{"formula": "CuAu-ordered GaAlN2", "sg": "#115", "xc": "PET-OMAD-S (machine-learned potential)", "average volume per atom [Å^3/atom]": 10.9}
{"formula": "VMoSe3S", "sg": "P3m1", "case": "at 3 GPa", "xc": "PBE+D3(BJ)", "average volume per atom [Å^3/atom]": 17.9}